InGaZnO$_{4}$ (R3m) ((0001) biaxial strain, ε = +2.4%) was studied in SevenNet-l3i5 (machine-learned potential), where its energy relative to the unstrained cell equals 9.632 meV/atom and its mean in-plane stress, positive in tension equals 5.018 GPa.